Simulation summary

[r²SCAN+U+rVV10] CoSiF6·6H2O (space group P-1): mean Bader charge (Co) = 1.50 e, mean Bader charge (H) = 0.64 e, mean Bader charge (Si) = 3.41 e, mean Bader charge (O) = -1.24 e, mean Bader charge (F) = -0.86 e
[r²SCAN+rVV10] Tl3LaNd2Te6 (space group C2/m): nearest neighbours (Nd–Te) = 3.18 Å, nearest neighbours (La–Te) = 3.22 Å, nearest neighbours (Tl–Te) = 3.43 Å